Task: estimate the DFT (LDA) result for the C38-type manganese aluminum germanide (001) surface (11.7 Å film) (remark: doubtful: it includes the strain energy of another functional's geometry).
Answer: surface energy 1.67 J/m²

Q: What does DFT-PBE give for the FeSi-type ruthenium monosilicide (001) surface (P213, no. 198) (9.5 Å film)?
A: The mean nearest-neighbor separation is 2.415 Å, the vertical distance between the film's topmost and bottommost nuclei is 7.827 Å and the smallest interatomic separation is 2.390 Å.

Q: What does DFT (r2SCAN) give for the bcc indium (001) surface (5.7 Å film) (remark: doubtful)?
A: The N(E) within ~0.2 eV of E_F is 0.562 states/eV per atom.

Task: estimate the PET-MAD-S 1.6 (machine-learned potential) result for titanium-site zirconium in orthorhombic TiTaAl6 (Cmmm, no. 65) (1 in 4).
Answer: ΔE_sub -0.16 eV

Task: estimate the DFT-PBE result for substitutional manganese in tetragonal Fe (iron) (I4/mmm, no. 139) (1 in 32).
Answer: N(E) within ~0.4 eV of E_F 1.244 states/eV per atom, spin polarization near the Fermi level -0.53 %, M_tot per cell 0.859 Bohr magnetons and highest spin moment of any atom 2.135 Bohr magnetons

Task: estimate the DFT-PBE result for a neutral oxygen vacancy defect in rutile tin dioxide (P42/mnm, no. 136) (24-atom cell, O-rich).
Answer: E_f 3.83 eV

Task: estimate the DFT-PBE result for a (10-10) film of ZnTe (about 11 Å thick, with S for the outermost Te).
Answer: calculated minimum direct band gap 1.442 eV

Q: What does PBE+D3 give for a sheet of Bi3SbSe3Te3 (Pm) (2 layers) (remark: doubtful)?
A: The conduction band minimum below the vacuum level is 4.95 eV.

Q: What does PBE+D3(BJ) give for orthorhombic TaW2ZrS8 (Pmm2, no. 25)?
A: The V/N is 18.7 Å³ per atom.

Task: estimate the DFT-PBE result for orthorhombic LiCaCu4 (Cmmm, no. 65) (under +0.5% of biaxial strain in the (100) plane ({11-20} on the underlying hexagonal axes)) (remark: doubtful).
Answer: a-axis lattice constant 5.015 Å

Q: What does HSE06@PBE give for orthorhombic ordered Mg0.75Zn0.25Se (Cmmm, no. 65)?
A: The calculated electronic band gap is 1.20 eV.

Task: estimate the optB88-vdW result for monoclinic ScSb3Se4Te2 (Cm, no. 8).
Answer: calculated largest energy gap near the Fermi level 0.242 eV and calculated E_gap (HOMO-LUMO) 0.242 eV

Task: estimate the DFT (LDA) result for a sheet of ScVTe10 (Amm2) (1 layer) (remark: doubtful).
Answer: electron work function 4.77 eV

Task: estimate the rev-vdW-DF2 result for a 2D sheet of orthorhombic ordered W0.5Mo0.5Te2 (Pmma, no. 51) (1 layer).
Answer: conduction band minimum below the vacuum level 3.89 eV

Task: estimate the rev-vdW-DF2 result for copper-site platinum (6-fold site) in AuBe5-type LuCu5 (1 in 20).
Answer: N(E) within ~0.4 eV of E_F 0.451 states/eV per atom

Q: What does RPBE give for Nb2C (Pnma)?
A: The N(E) within ~0.4 eV of E_F is 0.438 states/eV per atom.

Q: What does DFT-PBEsol give for the (010) surface of PbSnS2 (Amm2) (6.1 Å film)?
A: The conduction band minimum below the vacuum level is 4.08 eV.

Task: estimate the WC result for a neutral arsenic-on-indium antisite defect in a sheet of LuInAsCl (36-atom cell, from the pure elements) (remark: doubtful: it includes the strain energy of another functional's geometry).
Answer: E_f 1.42 eV

Task: estimate the MACE-MPA-0 (machine-learned potential) result for the neutral indium self-interstitial in rhombohedral InGaZnO4 (IGZO) (R3m, no. 160) (under +0.8% of biaxial strain in the (0001) plane (on the ordered crystal's own axes), 28-atom cell, from the pure elements).
Answer: E_f 4.80 eV

Q: What does DFT-PBEsol give for tin-site antimony in a sheet of ZrSnSe4 (1 in 6)?
A: The a-axis lattice constant is 3.719 Å, the cell parameter along the b axis is 6.694 Å, the thickness excluding van der Waals radii is 3.340 Å, the average bond length at the dopant site (6 nearest neighbors) is 2.738 Å and the change in the in-plane area per atom is 0.238 %.

Q: What does PET-OMAD-S (machine-learned potential) give for silicon-site antimony (next to 4 Hf, 2 Si and 3 Ti) in monoclinic ordered Hf0.5Ti0.5Si (P21/m, no. 11) (1 in 16)?
A: The ΔE_sub is 2.01 eV.

Q: What does PBE0@PBE give for the orthorhombic AgTlSe (010) surface (Pnma, no. 62) (9.2 Å film)?
A: The calculated electronic band gap is 2.52 eV.

Q: What does DFT (LDA) give for tetragonal ordered Na0.5Li0.5Cl (P4/mmm, no. 123)?
A: The V/N is 18.2 Å³ per atom.

Q: What does PBE+D3(BJ) give for rhombohedral ordered In0.5Ga0.5S (R3m, no. 160)?
A: The a-axis lattice constant is 3.728 Å and the unit-cell parameter c is 23.61 Å.